Simulation summary

MoSi2 (space group I4/mmm), C11b structure, in uniaxial strain normal to (001), lateral lattice held
functional: r²SCAN
remark: past the first instability in r2SCAN
length of the most stretched Mo–Si bond at 12% tensile strain: 2.998 Å
length of the most stretched Mo–Si bond at 15% tensile strain: 3.109 Å
length of the most stretched Mo–Si bond at 18% tensile strain: 3.225 Å
length of the most stretched Mo–Si bond at 21% tensile strain: 3.348 Å

amorphous SiO2 with 4.1 OH per nm², band of the scissor of CH2 bonded to C and N (mixed with the antisymmetric deformation of CH3 bonded to N; the higher in wavenumber of 2 such; one mode per cell) at the reacting site before the step O-H* + O-Hf(NEtMe)3* → (O)2Hf(NEtMe)2* + HNEtMe (earlier: Hf(NEtMe)4 binds at O-H and loses NEtMe as HNEtMe), 1.5 nm² cell
functional: rev-vdW-DF2
remark: not checked against measurements; one small patch, and a learned potential made the glass
absolute IR intensity A per cell (E-field perpendicular to the surface): 0.2 km/mol

NMe3 adsorbed on bare Co(0001), associative (non-dissociative) adsorption at 1.19 nm⁻²
functional: r²SCAN+rVV10
energy cost of deforming the surface to its adsorbed geometry: 0.18 eV
molecular deformation energy on adsorption: 0.05 eV
interaction energy of the strained adsorbate and surface in the distortion/interaction analysis: -1.43 eV
E<sub>ads</sub>,nl (nonlocal dispersion part of the adsorption energy): -0.44 eV

Si/Ti-terminated C54-TiSi<sub>2</sub>(131) with one Ti atom at 2.8 Å depth replaced by B, a < b < c setting, B relaxes off-site
functional: rev-vdW-DF2
remark: this method missed its lab check on pure metals; a host atom moved far off its site; metastable, as the impurity lies lower away from the site; reference state: metastable, as the impurity lies lower away from the site
ΔE<sub>seg</sub> (this site minus the equivalent site at 4.6 Å depth): -0.63 eV

2H-aluminum nitride, H<sub>i</sub>–C<sub>N</sub> pair, ground-state structure at each charge state q
functional: HSE
remark: the pair may not be bound; not checked against measurements
shift of the defect formation energy on -1.5% hydrostatic volume change, q = -2, Fermi level pinned at the valence band maximum: 172 meV
shift of the defect formation energy on +1.5% hydrostatic volume change, q = -2, Fermi level pinned at the valence band maximum: -173 meV
change in defect formation energy at -2% biaxial strain in the (001) plane for charge state -2, with the Fermi level at the VBM: 608 meV
change in defect formation energy at +2% biaxial strain in the (001) plane for charge state -2, with the Fermi level at the VBM: -665 meV
formation enthalpy change of the defect in charge state -2 with uniaxial loading along [100] to -1% strain, preferred orientation, Fermi energy at the valence-band edge: 117 meV
formation enthalpy change of the defect in charge state -2 with uniaxial loading along [100] to +1% strain, preferred orientation, Fermi energy at the valence-band edge: -122 meV

substitutional In at a site 4.4 Å below the Ir(111) surface
functional: rev-vdW-DF2
remark: this method missed its lab check on pure metals
formation energy of substitutional In at the Ir site relative to InH<sub>3</sub>(g) − 3/2 H<sub>2</sub>(g) and Ir(s): -1.28 eV

freestanding (101)-oriented tetragonal HfO<sub>2</sub> (P42/nmc) thin film with a thickness of 5 cation layers, indexing cell 3.6 Å × 3.6 Å × 5.2 Å, NH<sub>3</sub> uptake of 1 per 45 Å² per side
functional: LDA on r²SCAN+rVV10 geometries
remark: not checked against measurements; it may have no barrier to the lower form; only metastable
γ<sub>surf</sub> (mean of both faces, relative to the crystal and free NH3 at 0 K): 0.87 J/m^2
energy with respect to the bulk monoclinic (P21/c) phase and isolated NH<sub>3</sub> at 0 K: 358.3 meV per cation
E<sub>ads</sub> per NH<sub>3</sub> on the clean slab (negative if exothermic): -1.685 eV

rhombohedral ZnInGaO<sub>4</sub> (indium gallium zinc oxide) (space group R3m, No. 160), vanadium replacing In, single-mode RTA at T = 300 K, ordered approximant, net defect charge +2 e, 1×10²⁶ defects/m³, e-ph scattering omitted
functional: r²SCAN + T-matrix and Boltzmann transport
remark: this method missed its lab check on dopants that give free carriers; the defect's scattering is probably a little low; the change in the bonds probably reaches beyond the atoms calculated; the real, disordered material conducts heat much less well
frequency below which phonons contribute 50% of κ<sub>L</sub>: 1.3 THz
phonon mean-free-path threshold below which 50% of heat conduction occurs: 230 nm

elementary step SiH<sub>2</sub>N(C(CH<sub>3</sub>)(NCH<sub>3</sub>))(CH<sub>3</sub>)* → SiH<sub>2</sub>* + Me-amd* on the (111) surface of copper, Me-amd: N,N'-dimethylacetamidinate
functional: harmonic transition-state theory on optB88-vdW//rev-vdW-DF2
remark: the same calculation in rev-vdW-DF2 missed its lab check on barriers
log10 of the forward rate constant in s⁻¹ at 200 °C: 4.0
log10 of the forward rate constant in s⁻¹ at 300 °C: 5.5
log10 of the forward rate constant in s⁻¹ at 400 °C: 6.5
log10(k<sub>rev</sub>/s⁻¹) at 300 °C, per site at unit coverages: 10.6

CH2CHCH adsorbed on Al/Ir-terminated IrAl(110)
functional: rev-vdW-DF2
q<sub>ads</sub> (Bader): -0.64 e
work function shift on adsorption at 1 adsorbate per 1.02 nm²: -0.44 eV
highest harmonic vibrational frequency of the adsorbate: 2991 1/cm

Si_Al at the 180° (21-30) domain wall in wurtzite AlN, IDB* inversion boundary, one kink per 2½ unit cells, kink-migration step, biaxial strain of +2% ⊥ P, defect charge q = +1, one defect per 82 Å² of boundary
functional: r²SCAN+rVV10
remark: not checked against measurements
activation energy for motion of an equal area of pristine domain wall: 0.835 eV

Ge(100)-(2×1), with one H on each dimer atom, band of the skeletal bend at Mo bonded to Cl, Ge and two O (one mode per cell) at the reacting site after the step Ge-H* + MoO2Cl2 → Ge-MoO2Cl* + HCl, 1.3 nm² cell
functional: GGA-PBEsol
remark: not checked against measurements; the product may have lower forms
absolute IR intensity A per cell (E-field perpendicular to the surface): 0.2 km/mol

diamond cubic silicon (space group Fd-3m, No. 227), Ru<sub>i</sub> center, charge 0, spin 1, about Td symmetry, nucleus: Si with 4 Si at 2.35 to 2.36 Å, 4.73 Å from the atom with the most spin, mean of 4 alike
functional: PBEsol on HSE06 geometries
Voronoi atomic spin population ρ: -0.001 electrons

five-coordinate site of α-AlF<sub>3</sub>(01-12), reaction Al* + F* + HCOOH(g) → Al(HCOO)* + HF(g) at a top Al atom (originally bonded to 5 F), 1.92 nm² surface cell
functional: HSE06-D3(BJ)//r²SCAN+rVV10
remark: not checked against measurements
ligand-uptake reaction energy: -1.06 eV

C/Mo(110) penetration TS, C areal density 1.8 × 10¹⁴ cm⁻², lowest-energy subsurface site no deeper than 2.15 Å ↔ lowest-energy site at 2.15–4.3 Å depth
functional: rev-vdW-DF2
maximum atomic displacement d<sub>max</sub> in the host: 0.38 Å
host-lattice strain energy: 1.85 eV

the aqueous reaction H2O + AlCl2(AsH2)(H2O) → AsH3 + AlCl2(OH)(H2O), undissociated molecules at 1 mol/L in pure water, no explicit solvent
functional: ωB97M-V/SMD//B3LYP-D4
remark: checked against only a few measurements
ΔG of reaction (25 °C): -81.6 kJ/mol
ΔE<sub>elec</sub> of reaction: -62.5 kJ/mol

gas-phase dissociation Bi(NMe2)⁻ → Bi⁻ + NMe2
functional: ωB97M-V//ωB97X-D3(BJ)
remark: not checked against measurements
reaction energy for dissociation at 0 K: 1.54 eV

amorphous Si<sub>3</sub>N<sub>4</sub>, surface groups: 4.3 NH<sub>2</sub>/nm² + 4.3 NH/nm², reaction RuO4 → RuO4* (in which the surface's Si-N bond parts) at a full inhibitor layer of butylamine (bound by BuNH2 → C4H11N*; 1.7 per nm²), 1.16 nm² supercell
functional: optB88-vdW//r²SCAN+rVV10
remark: not checked against measurements; from a constrained structure, not a true saddle; its edge-sharing tetrahedra may be unusually reactive; one patch of a glass that a learned potential made; the slab has a lower form
ΔE‡ relative to the separated reactants: 2.98 eV
change in transition-state energy on inhibition, inhibited minus uninhibited, most favourable site on each surface: 2.80 eV

gas-phase reaction Al(C2H5)2Cl → Al(C2H5)2 + Cl
functional: a collision-limit estimate on CCSD(T)//PBE0-D3(BJ) with Lindemann falloff
remark: not checked against measurements
log10 of an upper bound on the rate constant in s⁻¹ at 300 °C, in 100 Pa of N<sub>2</sub>: -29.5

gaseous CF2Cl, name: chlorodifluoromethyl radical
functional: PBE0-D3(BJ)//ωB97X-D3(BJ)
remark: not checked against measurements
ionization energy without geometry relaxation: 10.11 eV
electron affinity at the fixed neutral geometry: 0.45 eV
anion vertical electron detachment energy (VEDE): 3.41 eV

3C-gallium phosphide, Va<sub>P</sub> center, charge +1, atom: P with 4 Ga at 2.31 to 2.39 Å, 3.9 Å from the defect
functional: r²SCAN ΔSCF
remark: such values missed their lab check, which had only other elements
change in phosphorus 2p binding energy from its perfect-crystal value: 0.42 eV
initial-state contribution to the P 2p core-level shift relative to the perfect crystal: 0.45 eV
core-hole screening component of the phosphorus 2p XPS chemical shift vs. the defect-free crystal: -0.03 eV

aqueous conversion of [WO(OH)2(H2O)3]⁺ (distorted octahedral, doublet) to [WO(OH)2(H2O)2]⁺ (square pyramidal, doublet), reaction balanced with liquid water
functional: r²SCAN-D4/SMD//B3LYP-D4 with no outer waters
remark: not checked against measurements
standard ΔG at 25 °C: 12.0 kJ/mol

addition channel of the gas-phase WOF<sub>4</sub> + BH<sub>3</sub> reaction leading to WH(BH<sub>2</sub>O)F<sub>4</sub>
functional: r²SCAN-D4//ωB97X-D3(BJ)
remark: not checked against measurements
relative enthalpy ΔH of the singlet TS in step 1 of 2 at 298 K (separated reactants as zero): -10.6 kJ/mol

free-standing (111) slab of polar orthorhombic (Pca21) Hf<sub>0.5</sub>Zr<sub>0.5</sub>O<sub>2</sub> with 3 cation layers, polarized along c, alternating planes of hafnium and zirconium, 4 oxygen per 45 Å² of each face exchanged for 2 fluorine apiece
functional: HSE06 on r²SCAN+rVV10 geometries
remark: this method missed its lab check; it may have no barrier to the lower form; only metastable; the k-mesh can miss a band edge
IP (bulk VBM, P⁺ surface): 10.03 eV
depth of the bulk valence band maximum below the vacuum level of the negative polar face: 9.86 eV

a-TiO<sub>2</sub> with an OH site density of 4.1 sites/nm², MoCl5 adsorbed on a full inhibitor layer of acetylacetone (enol) (bound by Hacac + OH* → C5H7O2* + H2O; 2.0 per nm²), 1.46 nm² periodic slab, gas held at 10 Pa
functional: transition-state theory on rev-vdW-DF2//r²SCAN+rVV10
remark: not checked against measurements; one patch of a glass that a learned potential made; with estimated vibrations
log10 of the equilibrium fractional coverage by the intact molecule at 400 °C, ignoring reactions: -8.0

Re(0001) with its terrace covered by 1.0 F per nm², etch step *ReF5 + *F → ReF6(g) (the Re is an adatom, and takes F from the terrace), 1.05 nm² surface cell
functional: r²SCAN+rVV10
TS Bader partial charge on the reacting F atom: -0.67 e

aqueous cleavage of the Ge-S bond of Ge(OH)3-SGeH3 (a cluster model of sulfur-passivated germanium) by HF with H3O⁺, 3 more waters included explicitly, 1 mol dm⁻³ etchant with its components already associated, proceeds associatively
functional: ωB97M-V/C-PCM//B3LYP-D4
remark: this method missed its lab check; the change with temperature is unreliable
log₁₀(k<sub>TST</sub>/s⁻¹) per bond (80 °C, [preassociated etchant] = 1 M): 0.6

gaseous Rh(thd)(cod), cod: 1,5-cyclooctadiene, thd: 2,2,6,6-tetramethyl-3,5-heptanedionato
functional: PBE0-D3(BJ)
μ: 0.44 D
energy of the highest occupied molecular orbital: -5.79 eV
calculated frontier orbital energy gap: 4.80 eV
zero-point vibrational energy (ZPVE): 1225.0 kJ/mol
S°(298 K): 659 J/(mol K)
harmonic wavenumber of the strongest infrared band: 1629 1/cm

Y-doped, O-deficient tetragonal Hf<sub>0.5</sub>Zr<sub>0.5</sub>O<sub>2</sub> (P42/nmc) with Y on 12.5% of cation sites and compensating vacancies on 3.12% of O sites, Hf<sub>14</sub>Zr<sub>14</sub>Y<sub>4</sub>O<sub>62</sub> SQS supercell, one configuration, matched to the polar phase's (001) plane at -2% biaxial strain, own lowest-energy orientation
functional: r²SCAN+rVV10
effective coordination number around O: 3.5
d<sub>mean</sub>(O), bond length: 2.156 Å

gas-phase ligand exchange Pt(MeCp)(CH3)3 + AlCl3 → Pt(MeCp)(CH3)2Cl + Al(CH3)Cl2
functional: transition-state theory with Eckart tunneling on PBE0-D3(BJ)//ωB97X-D3(BJ)
remark: not checked against measurements
log₁₀ of the second-order rate constant (cm³ molecule⁻¹ s⁻¹) in the infinite-pressure limit at 100 °C: -23.8
log₁₀ of the second-order rate constant (cm³ molecule⁻¹ s⁻¹) in the infinite-pressure limit at 200 °C: -22.2
log₁₀ of the second-order rate constant (cm³ molecule⁻¹ s⁻¹) in the infinite-pressure limit at 300 °C: -21.1
log₁₀ of the second-order rate constant (cm³ molecule⁻¹ s⁻¹) in the infinite-pressure limit at 400 °C: -20.2

P21/c HfO<sub>2</sub> with 12.5% of the cations replaced by Eu, charge-balanced by O vacancies at 3.12% site concentration, fully relaxed, single Hf<sub>28</sub>Eu<sub>4</sub>O<sub>62</sub> SQS
functional: HSE
remark: not checked against measurements; 4f levels left out
calculated energy band gap (counting any defect levels): 5.35 eV

uncovered (0001) face of ruthenium, C atom (in C6H18N3Ti; bonded to 3 H and N; C-N 1.44 Å) of the adsorbed product of the step Ti(NMe2)4 → Ti(NMe2)3* + NMe2*, 0.99 nm⁻² coverage
functional: RPBE ΔSCF on r²SCAN+rVV10 geometries
remark: not checked against measurements; the product may have lower forms; the hole is probably overscreened in this small cell
XPS chemical shift of C 1s relative to carbon bonded to 3 H and N in gaseous tetrakis(dimethylamido)titanium, corrected by adding the adsorbate-free substrate's work function: -0.42 eV